Formula  Symmetry  Case  Method  Lowest optical phonon at the zone centre (negative if imaginary) [cm⁻¹]
wolframite-type ScTaO4  P2/c  (010) plane strained biaxially by -0.75%  DFT-r2SCAN  116.8